DFT results

formula & space group & functional & result \\
\hline
Cu4Ni2Sr & I4/mmm & DFT (r2SCAN) & imaginary part of the interband dielectric function at 0.5 eV 61; imaginary part of the interband dielectric function at 0.75 eV 53; imaginary part of the interband dielectric function at 1 eV 42; imaginary part of the interband dielectric function at 1.25 eV 30; imaginary part of the interband dielectric function at 1.5 eV 27; imaginary part of the interband dielectric function at 2 eV 19 \\
potassium yttrium polyphosphate & P2_1 & r²SCAN shifted to the HSE06 gap & RI (long-wavelength limit) 1.60; optical permittivity ε_opt 2.56; real refractive index (589 nm) 1.61; Δn (long-wavelength limit) 0.007; 589 nm birefringence 0.008; Abbe's number 80 \\